First-principles data

Pb2HfZrO6 (P4/mmm), on the lattice of Pb2HfTiO6; GW (G₀W₀@r2SCAN); theoretical band gap 3.04 eV
Ba2CoZnSe6 (Fm-3m); r2SCAN; theoretical band gap 0.00 eV
cubic niobium carbide, +1.6% biaxial strain in the (110) plane, other dimensions held; r2SCAN; theoretical band gap 0.00 eV; vs measured: unstrained NbC (NaCl type, Fm-3m): band gap 0 eV (a metal, no gap)
Mg4Sn3 (Immm), at 0.5 GPa; HISS; theoretical band gap 0.00 eV